Computed values

ordered Hg0.5Zn0.5Te (Cm) by r2SCAN+rVV10 shifted to the HSE06 gap → theoretical onset above band gap 0.10 eV, onset of direct absorption at 10 per μm 2.14 eV, direct absorption at 589 nm 9.6 per μm, efficiency of an ideal solar cell 0.5 μm thick by direct absorption 28.1 %
Y5Ag4Ga (P4/mmm) by r2SCAN → states at the Fermi level per eV per atom of its element (Y 4d) 0.77, states at the Fermi level per eV per atom of its element (Ag 4d) 0.056, states at the Fermi level per eV per atom of its element (Ga 4s) 0.022, states at the Fermi level per eV per atom of its element (Ga 4p) 0.33
Zr3SnB (Cmcm) by r2SCAN → energy of formation -0.6 eV/atom
RbBeF3 (P212121) by r2SCAN → gap slope with pressure 220 meV/GPa, theoretical gap slope with log volume -3.82 eV, theoretical least direct gap slope with log volume -3.58 eV, hydrostatic bulk modulus 17.4 GPa
TaMnIrPt (Pmmm) by r2SCAN → net moment 0.7 μB/atom
NiIr2Zn5 (I4/mmm) by r2SCAN → shear modulus 47.0 GPa, Young's modulus 130 GPa, Poisson ratio 0.38, density 12.2 g/cm³, hydrostatic bulk modulus 184 GPa, universal anisotropy index 20
Ni3PdPt (C2/m) by r2SCAN → plasma frequency 5.00 eV, rms Fermi velocity 3.66 ×10⁵ m/s, resistivity times mean free path 9.69 ×10⁻¹⁶ Ω m², lowest plasma frequency 4.23 eV, highest plasma frequency 5.99 eV, resistivity times mean free path along best axis 6.65 ×10⁻¹⁶ Ω m²
Na5BiTe4 (Immm) by r2SCAN+rVV10 → volume 34 Å³/atom
Ti3Sb (I4/mcm) by r2SCAN → electrons per atom (filled shells, Ti 3d) 3.0, band centre from the Fermi level (filled shells, Ti 3d) -1.26 eV, electrons per atom (filled shells, Sb 5s) 1.5, band centre from the Fermi level (filled shells, Sb 5s) -10.34 eV, electrons per atom (filled shells, Sb 5p) 3.8, band centre from the Fermi level (filled shells, Sb 5p) -3.76 eV
CaYPd2P2 (P-3m1) by r2SCAN → plasma frequency 4.03 eV, rms Fermi velocity 7.78 ×10⁵ m/s, resistivity times mean free path 23.9 ×10⁻¹⁶ Ω m², lowest plasma frequency 0.65 eV, highest plasma frequency 4.91 eV, resistivity times mean free path along best axis 16.1 ×10⁻¹⁶ Ω m²
SrVF6 (P-1) by r2SCAN+U → quadrupole coupling size (V) 12.7 MHz, highest NQR line (V) 2.66 MHz
RbKHgF6 (P3m1) by r2SCAN → energy above hull 3 meV/atom, cohesive energy 2.82 eV/atom, density 4.96 g/cm³, formation energy with spin-orbit coupling -2.015 eV/atom
TaFe9Al2 (P4/mmm) by r2SCAN → net moment 1.6 μB/atom
La2SbTe (R-3m) by r2SCAN+rVV10 → bulk modulus 59 GPa
TiNbNi (Fmmm) by r2SCAN → elastic constant (C11) 309 GPa, elastic constant (C12) 127 GPa, elastic constant (C13) 102 GPa, elastic constant (C22) 247 GPa, elastic constant (C23) 156 GPa, elastic constant (C33) 275 GPa
AgCrO4 (P21/c) by r2SCAN+rVV10 → mean electron mass 1.90 m_e
Y2Rh4Sn3 (Cmce) by r2SCAN → interband ε2 (0.5 eV) 66, interband ε2 (0.75 eV) 51, interband ε2 (1 eV) 37, interband ε2 (1.25 eV) 28, interband ε2 (1.5 eV) 22, interband ε2 (2 eV) 18
titanite-type NaFe(AsO4)F by r2SCAN+U → shear modulus 45.9 GPa, Young's modulus 116 GPa, Poisson ratio 0.27, density 4.05 g/cm³, hydrostatic bulk modulus 81.3 GPa, universal anisotropy index 0.85
Ta5RhIr4 (P4/mmm) by r2SCAN → nearest neighbours (Ta–Ir) 2.79 Å, nearest neighbours (Ta–Rh) 2.79 Å
V5Ru (Cmmm) by r2SCAN → bulk modulus 223 GPa
Ca3Pt3Ga8 (Immm) by r2SCAN → plasma frequency 4.10 eV, rms Fermi velocity 6.17 ×10⁵ m/s, resistivity times mean free path 19.2 ×10⁻¹⁶ Ω m², lowest plasma frequency 3.46 eV, highest plasma frequency 4.58 eV, resistivity times mean free path along best axis 14.5 ×10⁻¹⁶ Ω m²
Li2FeGeO4 (Pmn21) by r2SCAN+U → mean electron mass 0.48 m_e
MgPdTe (F-43m) by r2SCAN → mean Bader charge (Mg) 1.63 e, mean Bader charge (Pd) -0.99 e, mean Bader charge (Te) -0.64 e
Mg2SbN (P63/mmc) by r2SCAN (remark: metallic, and in good metals electrons carry most of the heat) → bulk over shear modulus 2.06, longitudinal sound speed 5.37 km/s, transverse sound speed 2.91 km/s, mean sound speed 3.25 km/s, Debye temperature 379 K, minimum lattice thermal conductivity 0.95 W/(m K)
Zr4SnS8 (R-3m) by r2SCAN → energy of formation -1.6 eV/atom
K2HgCl2F2 (Pbam) by r2SCAN → energy of formation -2.0 eV/atom
C9H10NO12Pr (P-1) by r2SCAN+rVV10 → electrons per atom (filled shells, N 2p) 3.3, band centre from the valence band top (filled shells, N 2p) -3.62 eV, electrons per atom (filled shells, H 1s) 0.4, band centre from the valence band top (filled shells, H 1s) -6.50 eV, electrons per atom (filled shells, Pr 5d) 1.1, band centre from the valence band top (filled shells, Pr 5d) -3.61 eV
Zn2Ga8Al (C2/m) by r2SCAN → electrons per atom (filled shells, Al 3p) 2.4, band centre from the Fermi level (filled shells, Al 3p) -4.69 eV
Cs2TeSe8 (P-1) by r2SCAN+rVV10 → electrons per atom (filled shells, Cs 5p) 6.0, band centre from the valence band top (filled shells, Cs 5p) -8.88 eV, electrons per atom (filled shells, Te 5s) 2.0, band centre from the valence band top (filled shells, Te 5s) -11.09 eV, electrons per atom (filled shells, Te 5p) 3.8, band centre from the valence band top (filled shells, Te 5p) -3.14 eV
Au5Zn (Cmmm) by r2SCAN → states at the Fermi level 0.30 per eV per atom
ordered Hf0.875Zr0.125O2 (I-4m2) by r2SCAN → shear modulus 64.2 GPa, Young's modulus 174 GPa, Poisson ratio 0.35, density 9.94 g/cm³, hydrostatic bulk modulus 192 GPa, universal anisotropy index 7.4
Mg4Zn3Sn (P4/mmm) by r2SCAN → plasma frequency 8.39 eV, rms Fermi velocity 12.4 ×10⁵ m/s, resistivity times mean free path 9.13 ×10⁻¹⁶ Ω m², lowest plasma frequency 8.03 eV, highest plasma frequency 9.05 eV, resistivity times mean free path along best axis 7.81 ×10⁻¹⁶ Ω m²